Sb replacing N in wurtzite GaN (charge +1, spin 1/2, about C1 symmetry, nucleus: Ga with 3 N at 1.92 to 1.94 Å and 1 Sb at 2.41 Å, 2.41 Å from the atom with the most spin) was studied in HSE06 (remark: the isotropic part lacks core polarization), where its ⁶⁹Ga A-tensor eigenvalue of least magnitude equals -27.8 MHz, its intermediate-magnitude principal value of the ⁶⁹Ga hyperfine tensor equals -45.0 MHz and its ⁶⁹Ga principal hyperfine coupling constant (largest in magnitude) equals -45.7 MHz.

Within HSE06, Zn replacing Ga in β-Ga₂O₃ (charge +1, spin 1, on the Ga site with 4 O at a mean 1.84 Å, about Cs symmetry, nucleus: Ga with 4 O at 1.82 to 1.87 Å, 3.23 Å from the atom with the most spin) (remark: the isotropic part lacks core polarization) is found to have a ⁶⁹Ga A-tensor eigenvalue of least magnitude of -28.9 MHz, an intermediate-magnitude principal value of the ⁶⁹Ga hyperfine tensor of -30.1 MHz and a ⁶⁹Ga principal hyperfine coupling constant (largest in magnitude) of -30.3 MHz.